{"formula": "LaNiGe3", "sg": "I4mm", "xc": "DFT (r2SCAN)", "r2SCAN electron-phonon resistivity at room temperature in the lowest-resistivity direction [uOhm cm]": 11.26, "ρ_max/ρ_min over crystal directions in r2SCAN": 3.58, "ρ_ph(77 K) from Ziman's formula with r2SCAN [uOhm cm]": 2.44, "temperature coefficient of the phonon-limited resistivity at room temperature in r2SCAN [% per K]": 0.358, "Drude relaxation time at room temperature (r2SCAN) [fs]": 15.7, "r2SCAN plasma frequency [eV]": 4.59}
{"formula": "cubic Al3Mg", "sg": "No. 221", "xc": "DFT (r2SCAN)", "r2SCAN electron-phonon resistivity at room temperature in the lowest-resistivity direction [uOhm cm]": 3.93, "ρ_max/ρ_min over crystal directions in r2SCAN": 1.00, "ρ_ph(77 K) from Ziman's formula with r2SCAN [uOhm cm]": 0.39, "temperature coefficient of the phonon-limited resistivity at room temperature in r2SCAN [% per K]": 0.392, "Drude relaxation time at room temperature (r2SCAN) [fs]": 13.2, "r2SCAN plasma frequency [eV]": 9.69}
{"formula": "orthorhombic CaMgSi2Y", "sg": "No. 62", "xc": "DFT (r2SCAN)", "r2SCAN electron-phonon resistivity at room temperature in the lowest-resistivity direction [uOhm cm]": 36.51, "ρ_max/ρ_min over crystal directions in r2SCAN": 2.18, "ρ_ph(77 K) from Ziman's formula with r2SCAN [uOhm cm]": 5.47, "temperature coefficient of the phonon-limited resistivity at room temperature in r2SCAN [% per K]": 0.381, "Drude relaxation time at room temperature (r2SCAN) [fs]": 14.9, "r2SCAN plasma frequency [eV]": 2.68}
{"formula": "tetragonal Be2CoNi", "sg": "No. 123", "xc": "DFT (r2SCAN)", "r2SCAN electron-phonon resistivity at room temperature in the lowest-resistivity direction [uOhm cm]": 5.78}
{"formula": "hexagonal AgZn3", "sg": "No. 187", "xc": "DFT (r2SCAN)", "r2SCAN electron-phonon resistivity at room temperature in the lowest-resistivity direction [uOhm cm]": 5.76, "ρ_max/ρ_min over crystal directions in r2SCAN": 1.17, "ρ_ph(77 K) from Ziman's formula with r2SCAN [uOhm cm]": 1.22, "temperature coefficient of the phonon-limited resistivity at room temperature in r2SCAN [% per K]": 0.349, "Drude relaxation time at room temperature (r2SCAN) [fs]": 11.2, "r2SCAN plasma frequency [eV]": 8.27}
{"formula": "orthorhombic B4NiSm", "sg": "No. 65", "xc": "DFT (r2SCAN)", "r2SCAN electron-phonon resistivity at room temperature in the lowest-resistivity direction [uOhm cm]": 21.87}
{"formula": "NiBe4Zn", "sg": "F-43m", "xc": "DFT (r2SCAN)", "r2SCAN electron-phonon resistivity at room temperature in the lowest-resistivity direction [uOhm cm]": 10.47, "ρ_max/ρ_min over crystal directions in r2SCAN": 1.00, "Ziman resistivity ρ_e-ph at T = 77 K [uOhm cm]": 0.73, "temperature coefficient of the phonon-limited resistivity at room temperature in r2SCAN [% per K]": 0.470, "Drude relaxation time at room temperature (r2SCAN) [fs]": 29.8, "r2SCAN plasma frequency [eV]": 3.96}
{"formula": "Na5Ca2N", "sg": "P-3m1", "xc": "DFT (r2SCAN)", "r2SCAN electron-phonon resistivity at room temperature in the lowest-resistivity direction [uOhm cm]": 3.54}